Compound  Theory  Shortest interfacial C–Rh bond, adsorbate C to surface Rh [angstrom]  Shortest interfacial N–Rh bond, adsorbate N to surface Rh [angstrom]  Carbon–hydrogen bond length in the adsorbate [angstrom]  Carbon–nitrogen bond length in the adsorbate [angstrom]  Nitrogen–hydrogen bond length in the adsorbate [angstrom]
CH$_{3}$NHCH$_{2}$_ads on rhodium (111)  rev-vdW-DF2  2.08  2.12  1.10  1.48  1.03